Calculated properties

| compound | system | method | remark | stable charge state at the VBM of 4H-SiC [e] | thermodynamically stable charge state with the Fermi level at the 4H-SiC CBM [e] |
|---|---|---|---|---|---|
| interstitial C near the nitrided SiO₂/4H-SiC(112̄0) interface | interface 2, 0.1 Å into a-SiO₂, bonds to 1 H + 1 N + 1 Si (q = +2) and to 1 O + 2 Si (q = -2) | HSE06 | one site in one model; shallow levels aren't counted; the defect moves or rebonds away from this site | 2 | 0.00 |